We ran one-shot HSE06 on r2SCAN+rVV10 orbitals and geometries on a vacuum-separated Hf₀.₅Zr₀.₅O₂ (001) slab containing 2 cation planes and constructed from the nonpolar orthorhombic structure (space group Pbcn) (indexed on a 5.0 × 5.7 × 5.2 Å cell, Hf and Zr in alternate planes, bare) (remark: not checked against measurements; the film left that phase as it relaxed, and what it became depends on the search) and found that its slab energy in excess of the bulk crystal divided by the total area of both surfaces is 1.240 J/m² and its total energy relative to the bulk m-phase (P21/c) is 1173.2 meV per cation. When an isolated ZrO₂(111) slab of 5 cation planes built from the cubic P4̄3m phase (with 2 × (O replaced by 2 F) on each face per 45 Å² cell) is calculated with r2SCAN on r2SCAN+rVV10 geometries (remark: not checked against measurements; the film left that phase as it relaxed, and what it became depends on the search), the surface excess energy per unit area, averaged over the top and bottom surfaces and referenced to the crystal and free HF and H₂O at 0 K is -0.480 J/m², the total energy referenced to the monoclinic (P21/c) bulk crystal and isolated HF and H₂O at T = 0 K is -22.8 meV per cation and the absolute vacuum-level difference between the two surfaces is 0.00 eV. We ran r2SCAN+rVV10 on a slab model of the orthorhombic Pca21 HfO₂ (111) surface (free-standing, 5 cation layers) (polar axis c, with 6 H2O taken up on each face per 45 Å² cell) (remark: not checked against measurements; includes the effect of the field from its faces' net charge) and found that its surface excess energy per unit area relative to the parent crystal and gaseous H₂O at 0 K, averaged over both sides is -0.673 J/m² and its energy with respect to the bulk monoclinic (P21/c) phase and isolated H₂O at 0 K is -143.8 meV per cation.